Calculated properties

Ca4Cu3Al [Pmm2] by r²SCAN -> reflectance (450 nm) 57 %, reflectance (550 nm) 68 %, reflectance (633 nm) 69 %, reflectance (650 nm) 70 %
PbMnPuO6 [P-31c] by r²SCAN -> magnetisation 0.45 T
InTiSe2 [P-6m2] by r²SCAN -> energy of formation -0.9 eV per atom
Cu6LaSr2 [P6/mmm, hexagonal] by r²SCAN -> interband ε2 (0.5 eV) 51, interband ε2 (0.75 eV) 38, interband ε2 (1 eV) 28, interband ε2 (1.25 eV) 23, interband ε2 (1.5 eV) 16, interband ε2 (2 eV) 10